Relaxed structures from a DFT study of these cases:
- the reaction Hf* + F* + iPrOH(g) → Hf(OiPr)* + HF(g) at a top Hf atom (originally bonded to 6 F; already out on the surface, 6.3 Å from its lattice site) on fluorinated monoclinic HfO2(-111), with 18.3 F per nm²
- the reaction Hf(OiPr)* + 3 F* → Hf vacancy + HfF3(OiPr)(g) at a top Hf atom (originally bonded to 6 F; already out on the surface, 6.3 Å from its lattice site) on fluorinated monoclinic HfO2(-111), with 18.3 F per nm²
- the reaction Hf* + 4 F* → Hf vacancy + HfF4(g) at a top Hf atom (originally bonded to 6 F; already out on the surface, 6.3 Å from its lattice site) on fluorinated monoclinic HfO2(-111), with 18.3 F per nm²
- the reaction Hf* + 4 F* + iPrOH(g) → Hf vacancy + HfF3(OiPr)(g) + HF(g) at a top Hf atom (originally bonded to 6 F; already out on the surface, 6.3 Å from its lattice site) on fluorinated monoclinic HfO2(-111), with 18.3 F per nm²
- a top Hf atom (originally bonded to 6 F; already out on the surface, 6.3 Å from its lattice site) carrying 1 OiPr (the surface has 1 F fewer) on fluorinated monoclinic HfO2(-111), with 18.3 F per nm²

They can include metastable forms and reference structures, such as a clean host or a free molecule. Learned potentials proposed many of the starting structures, and made any amorphous part.

A slab (C3F47H7Hf36O49), relaxed in r2SCAN+rVV10 with the first 48 atoms held:
142
Lattice="11.8704 0 0 -4.9449 11.0328 0 0 0 30" pbc="T T F"
F 9.338 1.95 6.002
F 3.736 5.632 6
F -1.868 9.308 6
F 6.496 1.331 6.55
F 0.893 5.012 6.549
F 7.156 8.689 6.55
F 2.478 2.904 6.79
F 8.741 6.584 6.793
F 3.136 10.257 6.793
F -0.059 2.375 6.91
F 6.208 6.051 6.912
F 0.603 9.726 6.913
F 7.902 3.656 7.112
F 2.297 7.333 7.113
F -3.308 11.009 7.113
F 10.588 0.273 7.436
F 4.982 3.952 7.436
F -0.624 7.63 7.437
O 4.238 0.622 7.831
Hf 9.644 2.478 7.787
O -1.368 4.301 7.831
Hf 4.039 6.155 7.787
O 4.898 7.978 7.832
Hf -1.566 9.832 7.787
Hf 6.326 0.195 8.047
Hf 0.721 3.875 8.045
Hf 6.986 7.552 8.046
Hf 3.796 2.488 8.232
Hf -1.809 6.166 8.234
Hf 4.457 9.844 8.233
F 8.348 0.873 8.5
F 2.743 4.551 8.499
F -2.862 8.229 8.502
Hf 0.484 0.349 8.714
Hf 6.749 4.027 8.713
Hf 1.143 7.705 8.713
F 1.806 2.053 8.871
O 5.873 2.157 8.941
F 8.072 5.729 8.873
O 0.267 5.835 8.941
F 2.467 9.407 8.875
O 6.533 9.512 8.942
O -0.677 2.062 9.205
O 5.588 5.74 9.205
O -0.017 9.419 9.206
O 8.494 3.226 9.455
O 2.889 6.904 9.455
O -2.716 10.583 9.456
O 3.808 2.917 10.175
O -1.794 6.586 10.172
O 4.472 10.265 10.166
O 6.6 0.214 10.482
O 0.998 3.883 10.494
O 7.267 7.541 10.478
O 0.21 0.25 10.815
O 6.482 3.929 10.817
O 0.869 7.605 10.816
Hf 5.486 1.985 11.108
Hf -0.094 5.651 11.09
Hf 6.174 9.317 11.077
O 4.203 0.423 11.259
Hf -0.292 2.312 11.304
O -1.398 4.099 11.282
Hf 5.971 5.981 11.3
O 4.877 7.769 11.256
Hf 0.367 9.676 11.301
O 9.625 1.682 11.534
Hf 8.535 3.47 11.504
O 4.022 5.368 11.528
Hf 2.925 7.157 11.513
Hf -2.682 10.824 11.516
O -1.572 9.037 11.553
Hf 8.344 0.118 11.697
Hf 2.753 3.807 11.737
Hf -2.866 7.479 11.717
O 1.757 1.848 11.988
O 8.035 5.512 12.014
O 2.404 9.216 11.979
O -3.964 9.248 12.321
O 7.241 1.912 12.351
O 1.646 5.59 12.351
O -1.177 6.54 12.629
O 5.101 10.198 12.612
O 4.444 2.875 12.66
O -0.279 2.557 13.353
O 5.995 6.189 13.354
O 0.425 10.002 13.36
O 2.639 0.041 13.61
O 8.866 3.669 13.65
O 3.334 7.469 13.58
O 3.064 10.962 13.836
F 0.178 0.029 13.923
O 2.334 3.611 13.869
O -3.243 7.291 13.859
F 0.814 7.448 13.905
Hf 1.462 1.75 14.079
Hf 7.739 5.419 14.11
Hf 2.146 9.131 14.098
F 6.41 3.691 14.161
F -0.136 4.899 14.291
F 6.168 8.548 14.305
F 5.497 1.34 14.47
Hf 5.131 10.596 14.546
Hf 7.647 1.914 14.644
Hf -1.169 6.973 14.556
Hf 4.367 3.305 14.656
Hf 1.877 5.592 14.75
Hf -3.668 9.249 14.761
O 9.689 1.428 14.917
O 3.946 5.215 14.894
O -1.578 8.849 14.933
Hf 4.83 6.998 15.024
Hf -0.745 10.695 15.049
Hf -1.41 3.304 15.095
F 3.181 1.79 15.383
F -2.357 5.523 15.369
F 3.91 9.198 15.404
F 0.318 2.098 15.708
F 6.588 5.876 15.696
F 0.991 9.498 15.7
F 2.65 7.128 15.853
F -2.89 10.713 15.928
O 8.418 3.307 16.021
F 0.175 6.55 15.987
F 6.458 10.185 16.002
F 7.274 0.845 16.178
F 5.286 3.152 16.339
F 1.792 4.446 16.252
F 8.062 8.099 16.26
F -0.866 4.017 16.766
F 5.083 7.465 16.84
F 4.474 0.12 16.859
C 8.163 3.216 17.498
H 7.129 2.882 17.564
H 8.987 1.213 17.685
H 7.62 5.308 17.657
C 8.295 4.589 18.116
H 9.319 4.955 18.061
C 9.066 2.19 18.157
H 10.105 2.514 18.184
H 8.732 2.069 19.189
H 8.021 4.51 19.17

A slab (C3F47H7Hf36O49), relaxed in r2SCAN+rVV10 with the first 48 atoms held:
142
Lattice="11.8704 0 0 -4.9449 11.0328 0 0 0 30" pbc="T T F"
F 9.338 1.95 6.002
F 3.736 5.632 6
F -1.868 9.308 6
F 6.496 1.331 6.55
F 0.893 5.012 6.549
F 7.156 8.689 6.55
F 2.478 2.904 6.79
F 8.741 6.584 6.793
F 3.136 10.257 6.793
F -0.059 2.375 6.91
F 6.208 6.051 6.912
F 0.603 9.726 6.913
F 7.902 3.656 7.112
F 2.297 7.333 7.113
F -3.308 11.009 7.113
F 10.588 0.273 7.436
F 4.982 3.952 7.436
F -0.624 7.63 7.437
O 4.238 0.622 7.831
Hf 9.644 2.478 7.787
O -1.368 4.301 7.831
Hf 4.039 6.155 7.787
O 4.898 7.978 7.832
Hf -1.566 9.832 7.787
Hf 6.326 0.195 8.047
Hf 0.721 3.875 8.045
Hf 6.986 7.552 8.046
Hf 3.796 2.488 8.232
Hf -1.809 6.166 8.234
Hf 4.457 9.844 8.233
F 8.348 0.873 8.5
F 2.743 4.551 8.499
F -2.862 8.229 8.502
Hf 0.484 0.349 8.714
Hf 6.749 4.027 8.713
Hf 1.143 7.705 8.713
F 1.806 2.053 8.871
O 5.873 2.157 8.941
F 8.072 5.729 8.873
O 0.267 5.835 8.941
F 2.467 9.407 8.875
O 6.533 9.512 8.942
O -0.677 2.062 9.205
O 5.588 5.74 9.205
O -0.017 9.419 9.206
O 8.494 3.226 9.455
O 2.889 6.904 9.455
O -2.716 10.583 9.456
O 3.813 2.916 10.165
O -1.799 6.591 10.177
O 4.472 10.264 10.173
O 6.605 0.195 10.478
O 0.995 3.889 10.481
O 7.265 7.559 10.496
O 0.211 0.249 10.819
O 6.476 3.93 10.818
O 0.875 7.608 10.816
Hf 5.508 1.968 11.084
Hf -0.117 5.66 11.101
Hf 6.168 9.329 11.095
O 4.214 0.415 11.257
Hf -0.293 2.317 11.302
O -1.398 4.099 11.266
Hf 5.979 5.989 11.309
O 4.871 7.776 11.274
Hf 0.366 9.663 11.297
O 9.634 1.682 11.545
Hf 8.53 3.473 11.519
O 4.024 5.361 11.542
Hf 2.931 7.153 11.502
O -1.582 9.039 11.533
Hf -2.678 10.825 11.51
Hf 8.346 0.127 11.716
Hf 2.74 3.799 11.696
Hf -2.86 7.477 11.743
O 1.76 1.855 11.973
O 8.027 5.525 12.004
O 2.424 9.201 11.999
O 7.24 1.896 12.33
O 1.636 5.588 12.347
O -3.964 9.261 12.355
O 4.422 2.842 12.621
O 5.092 10.221 12.641
O -1.161 6.549 12.655
O -0.236 2.597 13.355
O 6.004 6.241 13.36
O 0.393 9.89 13.354
O 2.664 0.075 13.585
O 8.891 3.697 13.601
O 3.282 7.37 13.61
O 2.383 3.623 13.848
F 0.154 0.076 13.939
F 6.402 3.733 13.912
O -3.258 7.289 13.883
O 3.025 10.975 13.86
Hf 1.496 1.758 14.078
Hf 7.745 5.405 14.111
F 0.814 7.39 14.076
Hf 2.14 9.114 14.095
F 5.503 1.225 14.318
F 6.145 8.588 14.329
F -0.083 4.989 14.42
Hf 4.439 3.284 14.56
Hf 1.996 5.602 14.636
Hf -1.21 6.995 14.632
Hf 5.083 10.677 14.576
Hf 7.54 1.94 14.719
Hf -3.708 9.277 14.745
O -1.643 8.89 14.939
O 9.606 1.518 14.961
O 4.031 5.164 14.951
Hf -0.756 10.685 15.034
Hf -1.368 3.344 15.078
Hf 4.864 7 15.053
F 3.25 1.833 15.378
F -2.372 5.477 15.369
F 3.914 9.177 15.363
F 0.387 2.168 15.698
F 6.593 5.843 15.708
F 1.009 9.556 15.698
F 8.155 3.497 15.851
F 2.682 7.073 15.894
F -2.964 10.812 15.864
F 5.698 2.892 16.031
F 6.381 10.261 16.03
F 7.37 0.828 16.245
F 1.698 4.583 16.218
F -0.17 6.762 16.245
F 8.002 8.16 16.263
F 4.424 0.113 16.848
O -1.242 3.658 16.918
F 5.138 7.503 16.85
H 0.41 3.232 18.04
H 10.691 1.344 18.21
C -0.654 3.439 18.201
H -0.327 5.544 18.514
C 10.543 2.233 18.827
H 9.472 2.413 18.935
C -0.809 4.706 19.017
H -1.866 4.939 19.155
H -0.905 2.034 19.813
H -0.349 4.578 19.998

A slab (C3F47H7Hf36O49), relaxed in r2SCAN+rVV10 with the first 48 atoms held:
142
Lattice="11.8704 0 0 -4.9449 11.0328 0 0 0 30" pbc="T T F"
F 9.338 1.95 6.002
F 3.736 5.632 6
F -1.868 9.308 6
F 6.496 1.331 6.55
F 0.893 5.012 6.549
F 7.156 8.689 6.55
F 2.478 2.904 6.79
F 8.741 6.584 6.793
F 3.136 10.257 6.793
F -0.059 2.375 6.91
F 6.208 6.051 6.912
F 0.603 9.726 6.913
F 7.902 3.656 7.112
F 2.297 7.333 7.113
F -3.308 11.009 7.113
F 10.588 0.273 7.436
F 4.982 3.952 7.436
F -0.624 7.63 7.437
O 4.238 0.622 7.831
Hf 9.644 2.478 7.787
O -1.368 4.301 7.831
Hf 4.039 6.155 7.787
O 4.898 7.978 7.832
Hf -1.566 9.832 7.787
Hf 6.326 0.195 8.047
Hf 0.721 3.875 8.045
Hf 6.986 7.552 8.046
Hf 3.796 2.488 8.232
Hf -1.809 6.166 8.234
Hf 4.457 9.844 8.233
F 8.348 0.873 8.5
F 2.743 4.551 8.499
F -2.862 8.229 8.502
Hf 0.484 0.349 8.714
Hf 6.749 4.027 8.713
Hf 1.143 7.705 8.713
F 1.806 2.053 8.871
O 5.873 2.157 8.941
F 8.072 5.729 8.873
O 0.267 5.835 8.941
F 2.467 9.407 8.875
O 6.533 9.512 8.942
O -0.677 2.062 9.205
O 5.588 5.74 9.205
O -0.017 9.419 9.206
O 8.494 3.226 9.455
O 2.889 6.904 9.455
O -2.716 10.583 9.456
O 3.814 2.926 10.165
O -1.799 6.581 10.173
O 4.472 10.267 10.176
O 6.604 0.21 10.491
O 0.999 3.879 10.484
O 7.267 7.553 10.496
O 0.214 0.246 10.818
O 6.479 3.934 10.82
O 0.872 7.611 10.815
Hf 5.491 1.98 11.098
Hf -0.09 5.65 11.084
Hf 6.152 9.334 11.111
O 4.201 0.416 11.239
Hf -0.292 2.308 11.289
O -1.387 4.098 11.283
Hf 5.982 5.991 11.324
O 4.871 7.775 11.26
Hf 0.37 9.674 11.303
O 9.626 1.691 11.527
Hf 8.532 3.485 11.51
Hf 2.929 7.159 11.513
O -1.581 9.028 11.549
Hf -2.672 10.816 11.496
O 4.038 5.366 11.562
Hf 8.36 0.125 11.723
Hf 2.754 3.806 11.718
Hf -2.87 7.457 11.722
O 1.773 1.841 11.972
O 8.027 5.516 12.033
O 2.416 9.217 11.987
O 7.238 1.915 12.345
O 1.648 5.593 12.335
O -3.97 9.247 12.36
O 4.398 2.824 12.638
O -1.164 6.534 12.622
O 5.113 10.231 12.66
O -0.258 2.495 13.339
O 6.037 6.308 13.374
O 0.417 9.999 13.352
O 2.627 0.003 13.595
O 8.883 3.679 13.613
O 3.302 7.436 13.592
O 2.34 3.625 13.86
F 6.327 3.767 13.934
O -3.214 7.273 13.884
F 0.813 7.455 13.917
O 3.031 11 13.866
F 0.166 0.02 14.121
Hf 1.496 1.737 14.053
Hf 2.144 9.142 14.089
Hf 7.727 5.393 14.174
F -0.074 4.915 14.277
F 5.501 1.33 14.431
F 6.175 8.692 14.471
Hf 7.577 2.003 14.616
Hf 4.365 3.336 14.613
Hf -1.157 6.969 14.551
Hf -3.585 9.26 14.64
Hf 1.93 5.639 14.711
Hf 5.06 10.707 14.651
O 3.976 5.246 14.896
O -1.536 8.853 14.925
O 9.578 1.574 14.961
Hf -1.324 3.338 15.04
Hf 4.852 7.057 15.05
Hf -0.732 10.712 15.068
F 3.215 1.785 15.35
F -2.307 5.478 15.355
F 3.877 9.19 15.375
F 0.418 2.224 15.686
F 6.583 5.947 15.73
F 1.015 9.568 15.701
F 7.923 3.67 15.772
F 2.624 7.155 15.869
F -2.9 10.725 15.896
F 0.138 6.556 16.009
F 7.32 1.018 16.222
F 5.372 3.13 16.228
F 1.765 4.511 16.236
F 7.996 8.272 16.232
F 6.027 10.504 16.301
F 4.458 0.122 16.881
O -1.321 3.617 16.889
F 5.024 7.469 16.882
H 0.207 2.959 18.07
H 10.22 1.33 18.184
C -0.819 3.322 18.196
H -0.196 5.36 18.512
C 10.186 2.233 18.797
H 9.15 2.57 18.87
C -0.809 4.604 19.003
H -1.825 4.987 19.12
H 10.542 1.979 19.796
H -0.395 4.417 19.994

A slab (C3F47H7Hf36O49), relaxed in r2SCAN+rVV10 with the first 48 atoms held:
142
Lattice="11.8704 0 0 -4.9449 11.0328 0 0 0 30" pbc="T T F"
F 9.338 1.95 6.002
F 3.736 5.632 6
F -1.868 9.308 6
F 6.496 1.331 6.55
F 0.893 5.012 6.549
F 7.156 8.689 6.55
F 2.478 2.904 6.79
F 8.741 6.584 6.793
F 3.136 10.257 6.793
F -0.059 2.375 6.91
F 6.208 6.051 6.912
F 0.603 9.726 6.913
F 7.902 3.656 7.112
F 2.297 7.333 7.113
F -3.308 11.009 7.113
F 10.588 0.273 7.436
F 4.982 3.952 7.436
F -0.624 7.63 7.437
O 4.238 0.622 7.831
Hf 9.644 2.478 7.787
O -1.368 4.301 7.831
Hf 4.039 6.155 7.787
O 4.898 7.978 7.832
Hf -1.566 9.832 7.787
Hf 6.326 0.195 8.047
Hf 0.721 3.875 8.045
Hf 6.986 7.552 8.046
Hf 3.796 2.488 8.232
Hf -1.809 6.166 8.234
Hf 4.457 9.844 8.233
F 8.348 0.873 8.5
F 2.743 4.551 8.499
F -2.862 8.229 8.502
Hf 0.484 0.349 8.714
Hf 6.749 4.027 8.713
Hf 1.143 7.705 8.713
F 1.806 2.053 8.871
O 5.873 2.157 8.941
F 8.072 5.729 8.873
O 0.267 5.835 8.941
F 2.467 9.407 8.875
O 6.533 9.512 8.942
O -0.677 2.062 9.205
O 5.588 5.74 9.205
O -0.017 9.419 9.206
O 8.494 3.226 9.455
O 2.889 6.904 9.455
O -2.716 10.583 9.456
O 3.783 2.906 10.194
O -1.789 6.575 10.17
O 4.48 10.294 10.166
O 6.582 0.203 10.482
O 0.999 3.836 10.5
O 7.279 7.559 10.477
O 0.224 0.265 10.799
O 6.479 3.939 10.814
O 0.871 7.623 10.813
Hf 5.459 2.005 11.122
Hf -0.066 5.638 11.104
Hf 6.138 9.321 11.082
Hf -0.272 2.304 11.244
O 4.875 7.77 11.197
O 4.195 0.418 11.312
O -1.375 4.086 11.313
Hf 5.972 5.988 11.29
Hf 0.382 9.668 11.289
Hf 8.542 3.496 11.517
O 4.048 5.348 11.548
Hf 2.925 7.127 11.51
Hf -2.673 10.85 11.489
O 9.649 1.694 11.575
O -1.585 9.051 11.562
Hf 8.357 0.124 11.712
Hf -2.844 7.448 11.696
Hf 2.77 3.795 11.84
O 8.016 5.536 12.005
O 2.439 9.229 11.976
O 1.75 1.825 12.087
O 1.668 5.586 12.238
O 7.224 1.907 12.281
O -3.972 9.278 12.297
O -1.157 6.537 12.632
O 5.13 10.213 12.644
O 4.45 2.839 12.721
F -0.27 2.511 13.327
O 0.468 9.947 13.339
O 5.956 6.284 13.351
O 3.431 7.51 13.526
O 8.713 3.653 13.617
O -3.242 7.303 13.839
O -2.324 10.903 13.753
O 8.048 0.028 13.884
O 2.341 3.661 14.011
F 0.869 7.443 14.045
Hf 7.66 5.364 14.112
Hf 2.212 9.106 14.069
Hf 1.422 1.71 14.244
F -0.009 4.996 14.324
O 0.238 0.023 14.366
Hf 7.687 2.099 14.448
Hf -3.524 9.283 14.396
O 6.42 3.76 14.516
F 6.217 8.685 14.461
F 5.647 1.282 14.641
Hf -1.178 6.821 14.599
Hf 5.212 10.719 14.612
Hf 4.472 3.352 14.805
F 9.749 1.614 14.873
O -1.526 8.786 14.934
Hf 4.834 7.048 14.97
Hf -0.613 10.646 14.997
O 3.966 5.267 15.077
Hf 1.824 5.473 15.12
F 3.291 1.603 15.253
F 3.937 9.203 15.294
F 9.352 5.526 15.428
F 6.679 6.185 15.719
F 1.176 9.758 15.726
F 0.662 2.28 15.876
F 2.673 7.22 15.853
F 0.144 6.52 16.138
F 7.639 1.91 16.333
F -3.971 9.048 16.312
F 4.807 3.05 16.648
F 5.66 10.448 16.567
F 1.862 4.517 16.707
F 5.231 7.802 16.815
F -1.114 10.656 16.819
H -2.187 7.456 17.452
H 7.965 5.734 18.063
Hf 6.476 9.09 18.102
H -1.474 6.115 18.38
C -2.171 6.953 18.424
F -4.308 10.546 18.646
O 7.409 7.575 18.714
C 8.304 6.481 18.794
H -1.806 7.677 19.155
F 4.993 9.269 19.263
C 8.241 5.878 20.183
H 8.895 5.008 20.25
H 7.223 5.565 20.414
H 8.559 6.612 20.926

A slab (C3F47H7Hf36O49), relaxed in r2SCAN+rVV10 with the first 48 atoms held:
142
Lattice="11.8704 0 0 -4.9449 11.0328 0 0 0 30" pbc="T T F"
F 9.338 1.95 6.002
F 3.736 5.632 6
F -1.868 9.308 6
F 6.496 1.331 6.55
F 0.893 5.012 6.549
F 7.156 8.689 6.55
F 2.478 2.904 6.79
F 8.741 6.584 6.793
F 3.136 10.257 6.793
F -0.059 2.375 6.91
F 6.208 6.051 6.912
F 0.603 9.726 6.913
F 7.902 3.656 7.112
F 2.297 7.333 7.113
F -3.308 11.009 7.113
F 10.588 0.273 7.436
F 4.982 3.952 7.436
F -0.624 7.63 7.437
O 4.238 0.622 7.831
Hf 9.644 2.478 7.787
O -1.368 4.301 7.831
Hf 4.039 6.155 7.787
O 4.898 7.978 7.832
Hf -1.566 9.832 7.787
Hf 6.326 0.195 8.047
Hf 0.721 3.875 8.045
Hf 6.986 7.552 8.046
Hf 3.796 2.488 8.232
Hf -1.809 6.166 8.234
Hf 4.457 9.844 8.233
F 8.348 0.873 8.5
F 2.743 4.551 8.499
F -2.862 8.229 8.502
Hf 0.484 0.349 8.714
Hf 6.749 4.027 8.713
Hf 1.143 7.705 8.713
F 1.806 2.053 8.871
O 5.873 2.157 8.941
F 8.072 5.729 8.873
O 0.267 5.835 8.941
F 2.467 9.407 8.875
O 6.533 9.512 8.942
O -0.677 2.062 9.205
O 5.588 5.74 9.205
O -0.017 9.419 9.206
O 8.494 3.226 9.455
O 2.889 6.904 9.455
O -2.716 10.583 9.456
O 3.8 2.89 10.19
O -1.787 6.598 10.167
O 4.472 10.301 10.171
O 6.602 0.19 10.499
O 1.011 3.869 10.52
O 7.262 7.553 10.481
O 0.219 0.275 10.797
O 6.479 3.933 10.819
O 0.882 7.623 10.82
Hf 5.494 1.98 11.115
Hf -0.115 5.661 11.121
Hf 6.137 9.334 11.098
Hf -0.279 2.31 11.241
O 4.862 7.773 11.222
O 4.204 0.42 11.302
O -1.39 4.082 11.263
Hf 5.982 5.995 11.291
Hf 0.396 9.672 11.313
Hf 8.534 3.495 11.523
O 4.026 5.359 11.531
Hf 2.936 7.16 11.486
Hf -2.67 10.837 11.484
O 9.666 1.695 11.621
O -1.561 9.052 11.583
Hf -2.844 7.456 11.724
Hf 8.384 0.1 11.767
Hf 2.788 3.783 11.78
O 8.028 5.542 11.99
O 2.463 9.208 12.034
O 1.762 1.828 12.052
O 7.228 1.888 12.313
O 1.645 5.6 12.33
O -3.971 9.288 12.267
O -1.203 6.489 12.636
O 4.498 2.86 12.716
O 5.112 10.166 12.659
F -0.183 2.688 13.322
O 5.989 6.3 13.329
O 0.527 10.055 13.347
O 8.655 3.675 13.6
O 3.273 7.335 13.571
O -2.353 10.955 13.701
O 2.399 3.681 13.9
O -3.263 7.341 13.869
F 0.724 7.53 13.94
O 8.063 0.027 13.97
Hf 7.657 5.398 14.112
Hf 1.452 1.726 14.165
Hf 2.189 9.094 14.155
O 0.202 0.158 14.298
Hf -3.531 9.354 14.433
Hf 7.697 2.116 14.492
F 0.032 5.171 14.501
Hf 2.01 5.728 14.511
F 6.276 8.741 14.585
Hf 4.467 3.389 14.742
O 6.423 3.801 14.702
Hf -1.254 6.87 14.682
Hf 5.208 10.785 14.693
F 5.674 1.375 14.761
F 9.773 1.718 14.759
O 4.023 5.317 14.911
O -1.537 8.876 14.859
Hf 4.915 7.102 15.042
Hf -0.62 10.67 14.986
F 3.347 1.601 15.12
F 4.013 9.099 15.232
F 9.298 5.497 15.434
F 6.752 6.331 15.716
F 2.321 7.408 15.717
F 1.173 9.829 15.747
F 1.045 2.421 15.96
F 1.817 4.913 16.343
F -3.752 9.531 16.3
F 7.752 1.95 16.381
F -0.334 6.92 16.353
F 5.444 10.705 16.565
F 3.891 3.333 16.673
F -0.957 10.801 16.829
F 4.742 7.213 16.909
H 10.398 3.208 17.129
Hf 1.935 3.416 17.873
C -1.274 3.358 18.202
H -1.693 5.475 18.155
F 2.331 1.607 18.276
O 0.123 3.591 18.331
H 8.77 4.451 18.52
H 10.812 1.248 18.603
C -2.029 4.582 18.684
H 9.171 1.87 18.819
C 10.229 2.097 18.959
F 2.835 4.434 19.184
H -1.859 4.731 19.751
H 10.421 2.235 20.024

A slab (C3F47H7Hf36O49), relaxed in r2SCAN+rVV10 with the first 48 atoms held:
142
Lattice="11.8704 0 0 -4.9449 11.0328 0 0 0 30" pbc="T T F"
F 9.338 1.95 6.002
F 3.736 5.632 6
F -1.868 9.308 6
F 6.496 1.331 6.55
F 0.893 5.012 6.549
F 7.156 8.689 6.55
F 2.478 2.904 6.79
F 8.741 6.584 6.793
F 3.136 10.257 6.793
F -0.059 2.375 6.91
F 6.208 6.051 6.912
F 0.603 9.726 6.913
F 7.902 3.656 7.112
F 2.297 7.333 7.113
F -3.308 11.009 7.113
F 10.588 0.273 7.436
F 4.982 3.952 7.436
F -0.624 7.63 7.437
O 4.238 0.622 7.831
Hf 9.644 2.478 7.787
O -1.368 4.301 7.831
Hf 4.039 6.155 7.787
O 4.898 7.978 7.832
Hf -1.566 9.832 7.787
Hf 6.326 0.195 8.047
Hf 0.721 3.875 8.045
Hf 6.986 7.552 8.046
Hf 3.796 2.488 8.232
Hf -1.809 6.166 8.234
Hf 4.457 9.844 8.233
F 8.348 0.873 8.5
F 2.743 4.551 8.499
F -2.862 8.229 8.502
Hf 0.484 0.349 8.714
Hf 6.749 4.027 8.713
Hf 1.143 7.705 8.713
F 1.806 2.053 8.871
O 5.873 2.157 8.941
F 8.072 5.729 8.873
O 0.267 5.835 8.941
F 2.467 9.407 8.875
O 6.533 9.512 8.942
O -0.677 2.062 9.205
O 5.588 5.74 9.205
O -0.017 9.419 9.206
O 8.494 3.226 9.455
O 2.889 6.904 9.455
O -2.716 10.583 9.456
O 3.789 2.896 10.183
O -1.789 6.574 10.186
O 4.486 10.303 10.161
O 6.599 0.192 10.482
O 1.013 3.872 10.526
O 7.266 7.564 10.496
O 0.219 0.268 10.806
O 6.474 3.943 10.818
O 0.879 7.612 10.824
Hf 5.48 1.981 11.105
Hf -0.105 5.654 11.113
Hf 6.156 9.339 11.112
Hf -0.279 2.307 11.249
O 4.85 7.787 11.211
O 4.204 0.411 11.267
O -1.38 4.089 11.293
Hf 5.969 6.004 11.302
Hf 0.373 9.678 11.308
Hf 8.536 3.508 11.518
O 4.007 5.367 11.549
Hf 2.934 7.167 11.481
O -1.572 9.031 11.544
Hf -2.673 10.821 11.514
O 9.664 1.701 11.605
Hf 8.383 0.11 11.713
Hf -2.86 7.474 11.736
Hf 2.799 3.759 11.792
O 8.021 5.549 11.983
O 2.437 9.226 11.997
O 1.741 1.822 12.083
O 7.234 1.893 12.276
O -3.968 9.279 12.326
O 1.626 5.598 12.369
O 5.097 10.18 12.641
O 4.472 2.839 12.678
O -1.133 6.515 12.693
F -0.19 2.619 13.332
O 5.971 6.354 13.324
O 0.43 9.948 13.373
O 8.686 3.677 13.587
O 3.203 7.365 13.578
O -2.275 10.984 13.615
O -3.217 7.339 13.845
O 8.027 0.013 13.898
O 2.384 3.647 13.923
Hf 7.611 5.39 14.082
Hf 2.155 9.156 14.09
Hf 1.481 1.643 14.173
O 0.193 0.106 14.29
Hf 7.661 2.095 14.409
F 0.751 7.412 14.351
O 6.434 3.749 14.528
Hf 2.103 5.678 14.479
F 6.195 8.737 14.533
F 5.583 1.301 14.584
F -0.01 5.017 14.633
Hf -3.555 9.347 14.604
Hf -1.304 6.864 14.66
Hf 5.179 10.766 14.661
F 9.736 1.694 14.757
Hf 4.492 3.344 14.778
O 4.062 5.283 14.899
O -1.484 8.798 15.003
Hf -0.701 10.678 15.141
Hf 4.863 7.12 15.152
F 3.251 1.711 15.286
F 3.942 9.15 15.263
F 9.231 5.506 15.405
F 6.635 6.143 15.722
F 1.15 9.705 15.741
F 0.559 2.528 15.869
F 2.692 7.155 15.865
F -2.781 10.74 15.949
F 7.986 8.437 16.247
F 7.616 1.654 16.261
F 1.802 4.844 16.319
F 5.59 10.672 16.516
F 4.787 3.191 16.649
F -0.559 6.275 16.591
F 4.504 0.108 16.949
Hf -0.168 4.219 16.855
F 5.005 7.482 16.99
H 7.899 3.696 17.336
O 9.943 3.748 17.265
C 8.729 3.81 18.039
H 8.649 5.976 17.974
H 8.842 1.709 18.492
F 0.529 4.15 18.589
C 8.648 5.168 18.707
C 8.723 2.656 19.016
H 7.722 5.24 19.279
H 9.487 5.305 19.394
H 7.775 2.634 19.554
H 9.534 2.772 19.739
